First-principles data

A Cl atom (bonded to B, and to Ge of the surface) of intact adsorbed BCl3 on clean Ge(100)-p(2×2) surface with asymmetric dimers (adsorption density 0.78 nm⁻²) was studied in PBEsol ΔSCF on r2SCAN+rVV10 geometries (remark: not checked against measurements; partly dissociated, with a bond stretched by over 18%; at best metastable, as a reacted form is lower), where its Cl 2p3/2 BE shift (reference: Cl attached to B in BCl3 vapor) equals -3.32 eV.
Within HSE06 ΔSCF on r2SCAN+rVV10 geometries, a Cl atom (in AlCl2; bonded to Al) of the adsorbed product of the step O-H* + AlCl3 → O-AlCl2* + HCl on (010)-oriented β-Ga2O3 with a hydroxylated surface (terminal OH: 5.8 × 10¹⁴ cm⁻², bridging OH: 5.8 × 10¹⁴ cm⁻²) (adsorption density 0.73 nm⁻²) (remark: not checked against measurements; the product may have lower forms) is found to have a Cl 2p3/2 BE shift (reference: Cl attached to Al in AlCl3 vapor) of -3.08 eV.
Within PBEsol ΔSCF on r2SCAN+rVV10 geometries, a Cl atom (bonded to Ta, and to 2 Mo of the surface; one of 2 alike) of intact adsorbed TaCl5 on clean (110) surface of molybdenum (adsorption density 0.89 nm⁻²) (remark: not checked against measurements; at best metastable, as a reacted form is lower) is found to have a ΔE_B(Cl 2p3/2) + Φ(adsorbate-free surface), relative to the average over 5 Cl bonded to Ta in gaseous TaCl5 of -2.00 eV.
Within r2SCAN ΔSCF on r2SCAN+rVV10 geometries, a Cl atom (bonded to Ge; 2.1 Å above the adsorbate-free surface's top heavy atom; one of 2 alike) of intact adsorbed GeCl4 on Ir(111)-(2×2) with 0.25 ML of O in fcc sites (adsorption density 0.98 nm⁻²) (remark: not checked against measurements; at best metastable, as a reacted form is lower) is found to have a ΔBE(Cl 2p3/2) vs. Cl bonded to Ge in GeCl4(g) (adsorbate-free surface work function Φ added) of -2.54 eV, a Cl 2p3/2 BE shift, initial-state part (adsorbate-free surface WF added, reference: Cl bonded to Ge in gas-phase GeCl4) of -0.31 eV and a Cl 2p3/2 BE shift due to final-state effects, referenced to Cl bound to Ge in GeCl4 vapor (WF of the adsorbate-free surface added to the BE) of -2.23 eV.
A Cl atom (bonded to Sn; Cl-Sn 2.33 Å; one of 3 alike) of intact adsorbed SnCl4 on Si(100)-2×1 surface saturated with H–Si–Si–OH dimers, all oriented the same way within a row (adsorption density 0.85 nm⁻²) was studied in PBEsol ΔSCF on r2SCAN+rVV10 geometries (remark: not checked against measurements; the surface is metastable, as it has a lower form; at best metastable, as a reacted form is lower; less sure, as electrons probably drifted into a level that the hole pulls down), where its Cl 2p3/2 BE shift (reference: Cl attached to Sn in SnCl4 vapor) equals -2.47 eV.
Within HSE06 ΔSCF on r2SCAN+rVV10 geometries, a Cl atom (in Cl3Hf; bonded to Hf; Cl-Hf 2.37 Å) of the adsorbed product of the step HfCl4 → HfCl3* + Cl* on bare alpha-quartz SiO2 (0001) with a siloxane (Si–O–Si) bridged termination (adsorption density 0.70 nm⁻²) (remark: not checked against measurements; the product may have lower forms) is found to have a Cl 2p3/2 BE shift (reference: Cl attached to Hf in HfCl4 vapor) of -1.98 eV.
A Cl atom (in Cl4Ta; bonded to Ta; accepting an H bond from O; one of 4 alike) of the adsorbed product of the step O-H* + TaCl5 → O-TaCl4* + HCl on non-crystalline Ta2O5 carrying 4.7 OH per nm² of surface (adsorption density 0.79 nm⁻²) was studied in r2SCAN ΔSCF on r2SCAN+rVV10 geometries (remark: not checked against measurements; one small patch, and a learned potential made the glass; the surface is metastable, as it has a lower form; the product may have lower forms), where its Cl 2p3/2 CLS relative to gas-phase TaCl5 (Cl bonded to Ta, averaged over 5 atoms) equals -2.30 eV, its initial-state Cl 2p3/2 core-level shift vs. Cl bonded to Ta in gas-phase TaCl5, averaged over 5 such atoms equals -1.47 eV and its ΔBE_final(Cl 2p3/2) vs. Cl bonded to Ta in gas-phase TaCl5, averaged over 5 atoms of this kind equals -0.83 eV.
Within r2SCAN ΔSCF on r2SCAN+rVV10 geometries, a Cl atom (in ClSi; bonded to Si) of reacted SiCl4 (split into ClSi (on Ta) and 3 × Cl (on Ta)) on clean (110) surface of tantalum (adsorption density 0.81 nm⁻²) (remark: not checked against measurements; other products may be lower) is found to have a ΔBE(Cl 2p3/2) vs. Cl bonded to Si in SiCl4(g) (adsorbate-free surface work function Φ added) of -2.95 eV, a Cl 2p3/2 BE shift, initial-state part (adsorbate-free surface WF added, reference: Cl bonded to Si in gas-phase SiCl4) of -0.44 eV and a Cl 2p3/2 BE shift due to final-state effects, referenced to Cl bound to Si in SiCl4 vapor (WF of the adsorbate-free surface added to the BE) of -2.51 eV.
Within PBEsol ΔSCF on r2SCAN+rVV10 geometries, a Cl atom (bonded to Ti of the surface) of reacted SiHCl3 (split into Cl2HSi (on O and Ti) and Cl (on Ti)) on clean (101)-oriented anatase-type TiO2 surface (adsorption density 0.86 nm⁻²) (remark: not checked against measurements; other products may be lower) is found to have a Cl 2p3/2 BE shift (reference: Cl attached to Si in SiHCl3 vapor) of -3.34 eV.
Within r2SCAN ΔSCF on r2SCAN+rVV10 geometries, a Cl atom (bonded to Hf; accepting an H bond from N; one of 2 alike) of intact adsorbed HfCl4 on GaN(10-10), with one NH2 on each top Ga and one H on each top N (coverage 1.01 per nm²) (remark: not checked against measurements) is found to have a Cl 2p3/2 BE shift (reference: Cl attached to Hf in HfCl4 vapor) of -3.40 eV, a Cl 2p3/2 BE shift, initial-state part (reference: Cl bonded to Hf in gas-phase HfCl4) of -2.15 eV and a Cl 2p3/2 BE shift due to final-state effects, referenced to Cl bound to Hf in HfCl4 vapor of -1.25 eV.
Within RPBE ΔSCF on r2SCAN+rVV10 geometries, a Cl atom (bonded to Si of the surface; one of 2 alike) of reacted NbCl5 (split into Cl3Nb (on Co and Si) and 2 × Cl (on Si)) on clean CoSi2(111) surface with Si–Co–Si trilayer termination (adsorption density 0.91 nm⁻²) (remark: not checked against measurements; other products may be lower) is found to have a ΔE_B(Cl 2p3/2) + Φ(adsorbate-free surface), relative to the average over 5 Cl bonded to Nb in gaseous NbCl5 of -2.40 eV.
Within RPBE ΔSCF on r2SCAN+rVV10 geometries, a Cl atom (bonded to Si, and to Ru of the surface; one of 2 alike) of intact adsorbed SiMe2Cl2 on clean (0001) surface of ruthenium (adsorption density 0.99 nm⁻²) (remark: not checked against measurements; at best metastable, as a reacted form is lower) is found to have a core-level Cl 2p3/2 binding-energy shift (relative to Cl bonded to Si in gaseous SiMe2Cl2, after adding the adsorbate-free surface's work function) of -0.59 eV.
A Cl atom (bonded to Cl, and to Hf of the surface) of intact adsorbed Cl2 on bare (001) surface of monoclinic HfO2 (adsorption density 0.95 nm⁻²) was studied in r2SCAN ΔSCF on r2SCAN+rVV10 geometries (remark: not checked against measurements; the surface is metastable, as it has a lower form; partly dissociated, with a bond stretched by over 18%; at best metastable, as a reacted form is lower; a bond of the surface opens), where its Cl 2p3/2 binding energy shift relative to Cl bonded to Cl in gas-phase Cl2 equals -3.68 eV, its initial-state part of the Cl 2p3/2 XPS chemical shift relative to chlorine bonded to one neighboring chlorine in Cl2 vapor equals -1.14 eV and its final-state effect on the chlorine 2p3/2 core-level shift from chlorine bonded to another Cl atom in an isolated Cl2 molecule equals -2.54 eV.
A Cl atom (in Cl3Si; bonded to Si; one of 2 alike) of the adsorbed product of the step Si2Cl6 → SiCl3* + SiCl3* (SiCl3 = trichlorosilyl) on clean (100)-oriented TiN surface (adsorption density 0.86 nm⁻²) was studied in r2SCAN ΔSCF on r2SCAN+rVV10 geometries (remark: not checked against measurements; the product may have lower forms; a charge-transfer final state, so the main line may lie higher), where its ΔBE(Cl 2p3/2) vs. Cl bonded to Si in Si2Cl6(g) (adsorbate-free surface work function Φ added) equals -3.83 eV and its Cl 2p3/2 BE shift due to final-state effects, referenced to Cl bound to Si in Si2Cl6 vapor (WF of the adsorbate-free surface added to the BE) equals -1.73 eV.
Within HSE06 ΔSCF on r2SCAN+rVV10 geometries, a Cl atom (bonded to Mo) of intact adsorbed MoCl5 on non-crystalline Al2O3 carrying 7.2 OH per nm² of surface (adsorption density 0.90 nm⁻²) (remark: not checked against measurements; one small patch, and a learned potential made the glass; the surface is metastable, as it has a lower form; less sure, as electrons probably drifted into a level that the hole pulls down) is found to have a Cl 2p3/2 BE shift (reference: Cl attached to H in HCl vapor) of -2.90 eV.
Within PBEsol ΔSCF on r2SCAN+rVV10 geometries, a Cl atom (bonded to Mo; one of 2 alike) of intact adsorbed MoO2Cl2 on AlN(0001), with three F for every four top Al atoms (coverage 1.00 per nm²) (remark: not checked against measurements; the slab has an unscreened polarization field; a bond of the surface opens; less sure, as electrons probably drifted into a level that the hole pulls down) is found to have a Cl 2p3/2 BE shift (reference: Cl attached to Mo in MoO2Cl2 vapor) of -0.70 eV.
Within PBEsol ΔSCF on r2SCAN+rVV10 geometries, a Cl atom (in Cl2MoO2; bonded to Mo; one of 2 alike) of reacted MoO2Cl2 (turned into Cl3MoO2 (with Cl from the slab, on Si)) on Si0.5Ge0.5(100)(2×1) surface with one chlorine atom bonded to each end of every dimer (adsorption density 0.82 nm⁻²) (remark: not checked against measurements; one random arrangement of the alloy; other products may be lower; less sure, as electrons probably drifted into a level that the hole pulls down) is found to have a Cl 2p3/2 BE shift (reference: Cl attached to Mo in MoO2Cl2 vapor) of -2.82 eV.
Within HSE06 ΔSCF on r2SCAN+rVV10 geometries, a Cl atom (bonded to Si) of intact adsorbed SiHCl3 on bare (-111) surface of monoclinic ZrO2 (adsorption density 0.75 nm⁻²) (remark: not checked against measurements; at best metastable, as a reacted form is lower) is found to have a Cl 2p3/2 BE shift (reference: Cl attached to Si in SiHCl3 vapor) of -2.44 eV.
A Cl atom (in Cl4Ta; bonded to Ta) of reacted TaCl5 (split into Cl4Ta (on Si and Ti) and Cl (on Ti)) on pristine (001) facet of C54-type TiSi2 (adsorption density 0.64 nm⁻²) was studied in r2SCAN ΔSCF on r2SCAN+rVV10 geometries (remark: not checked against measurements; the thin slab distorts; the surface is metastable, as it has a lower form; other products may be lower), where its ΔE_B(Cl 2p3/2) + Φ(adsorbate-free surface), relative to the average over 5 Cl bonded to Ta in gaseous TaCl5 equals -3.41 eV, its initial-state part of the Cl 2p3/2 shift (relative to Cl bonded to Ta in gaseous TaCl5, a mean over 5 such atoms, after adding the adsorbate-free surface's work function) equals -1.22 eV and its final-state (screening) part of the Cl 2p3/2 shift (relative to Cl bonded to Ta in gaseous TaCl5, a mean over 5 such atoms, after adding the adsorbate-free surface's work function) equals -2.19 eV.
A Cl atom (bonded to Al, and to Zn of the surface; Cl-Al 2.38 Å, Cl-surface Zn 2.30 Å) of intact adsorbed AlCl3 on hydroxylated wurtzite ZnO(0001) with a bridging OH density of 5.6 × 10¹⁴ cm⁻² (adsorption density 0.92 nm⁻²) was studied in PBEsol ΔSCF on r2SCAN+rVV10 geometries (remark: not checked against measurements; the slab has an unscreened polarization field; partly dissociated, with a bond stretched by over 18%; at best metastable, as a reacted form is lower; a bond of the surface opens), where its Cl 2p3/2 BE shift (reference: Cl attached to Al in AlCl3 vapor) equals -4.31 eV.
Within PBEsol ΔSCF on r2SCAN+rVV10 geometries, a Cl atom (in Cl2HSi; bonded to Si) of reacted SiHCl3 (split into Cl2HSi (on Al) and Cl (on Al)) on clean (111) surface of aluminum (adsorption density 0.91 nm⁻²) (remark: not checked against measurements; other products may be lower) is found to have a ΔBE(Cl 2p3/2) vs. Cl bonded to Si in SiHCl3(g) (adsorbate-free surface work function Φ added) of -3.18 eV.
Within RPBE ΔSCF on r2SCAN+rVV10 geometries, a Cl atom (bonded to Mo, and to 2 Rh of the surface; one of 2 alike) of intact adsorbed MoCl5 on bare Rh(111) (coverage 1.01 per nm²) (remark: not checked against measurements; includes a rearrangement of the slab) is found to have a ΔBE(Cl 2p3/2) vs. Cl bonded to H in HCl(g) (adsorbate-free surface work function Φ added) of -3.76 eV.
Within PBEsol ΔSCF on r2SCAN+rVV10 geometries, a Cl atom (in BClHO; bonded to B; accepting an H bond from O) of the adsorbed product of the step O-BCl2* + H2O → O-BCl(OH)* + HCl (earlier: BCl3 binds at O-H and loses Cl as HCl) on amorphous InGaZnO4 with 6.9 OH per nm² (coverage 0.86 per nm²) (remark: not checked against measurements; one small patch, and a learned potential made the glass; the surface is metastable, as it has a lower form; the product may have lower forms) is found to have a Cl 2p3/2 BE shift (reference: Cl attached to B in BCl3 vapor) of -2.60 eV.
A Cl atom (in Cl2HSi; bonded to Si; Cl-Si 2.02 Å) of reacted SiHCl3 (split into Cl2HSi (on O) and Cl (on In)) on bixbyite In2O3 exposing an adsorbate-free (111) plane (adsorption density 0.56 nm⁻²) was studied in HSE06 ΔSCF on r2SCAN+rVV10 geometries (remark: not checked against measurements; other products may be lower), where its Cl 2p3/2 BE shift (reference: Cl attached to Si in SiHCl3 vapor) equals -0.94 eV.
Within RPBE ΔSCF on r2SCAN+rVV10 geometries, a Cl atom (in ClSi; bonded to Si) of reacted Si2Cl6 (split into Cl3Si (on Pd), 2 × Cl (on Pd) and ClSi (on Pd)) on clean (111) surface of palladium (adsorption density 0.95 nm⁻²) (remark: not checked against measurements; other products may be lower) is found to have a ΔBE(Cl 2p3/2) vs. Cl bonded to Si in Si2Cl6(g) (adsorbate-free surface work function Φ added) of -2.17 eV.
Within PBEsol ΔSCF on r2SCAN+rVV10 geometries, a Cl atom (bonded to Ti, and to Co of the surface; one of 2 alike) of intact adsorbed TiCl4 on clean (0001) surface of cobalt (adsorption density 1.19 nm⁻²) (remark: not checked against measurements) is found to have a ΔBE(Cl 2p3/2) vs. Cl bonded to Ti in TiCl4(g) (adsorbate-free surface work function Φ added) of -2.51 eV.
A Cl atom (bonded to Si of the surface; one of 2 alike) of reacted SiCl4 (split into Cl2Si (on N) and 2 × Cl (on Si)) on β-Si3N4 (10-10) surface without adsorbates (adsorption density 0.76 nm⁻²) was studied in r2SCAN ΔSCF on r2SCAN+rVV10 geometries (remark: not checked against measurements; other products may be lower), where its Cl 2p3/2 BE shift (reference: Cl attached to Si in SiCl4 vapor) equals -1.45 eV, its Cl 2p3/2 BE shift, initial-state part (reference: Cl bonded to Si in gas-phase SiCl4) equals -0.34 eV and its Cl 2p3/2 BE shift due to final-state effects, referenced to Cl bound to Si in SiCl4 vapor equals -1.11 eV.
A Cl atom (in Cl2HSi; bonded to Si, and to La of the surface; one of 2 alike) of reacted SiHCl3 (split into Cl2HSi (on La and O) and Cl (on La)) on clean (0001) surface of hexagonal La2O3 (adsorption density 0.83 nm⁻²) was studied in PBEsol ΔSCF on r2SCAN+rVV10 geometries (remark: not checked against measurements; other products may be lower; a little less sure, as it converged slowly), where its Cl 2p3/2 BE shift (reference: Cl attached to Si in SiHCl3 vapor) equals -1.92 eV.
A Cl atom (bonded to Sn of the surface) of reacted SiMe3Cl (split into C3H9Si (on O) and Cl (on Sn)) on pristine rutile SnO2(110) (adsorption density 0.78 nm⁻²) was studied in r2SCAN ΔSCF on r2SCAN+rVV10 geometries (remark: not checked against measurements; other products may be lower), where its Cl 2p3/2 binding energy shift relative to Cl bonded to Si in gas-phase trimethylchlorosilane equals -1.05 eV, its initial-state part of the Cl 2p3/2 shift (relative to Cl bonded to Si in gaseous SiMe3Cl) equals 0.56 eV and its final-state (screening) part of the Cl 2p3/2 shift (relative to Cl bonded to Si in gaseous SiMe3Cl) equals -1.61 eV.
Within PBEsol ΔSCF on r2SCAN+rVV10 geometries, a Cl atom (in Cl4W; bonded to W, and to Cu of the surface; one of 3 alike) of the adsorbed product of the step WCl5 → WCl4* + Cl* on clean (111) surface of copper (adsorption density 1.14 nm⁻²) (remark: not checked against measurements; may be in another magnetic state; the product may have lower forms) is found to have a ΔBE(Cl 2p3/2) vs. Cl bonded to H in HCl(g) (adsorbate-free surface work function Φ added) of -3.99 eV.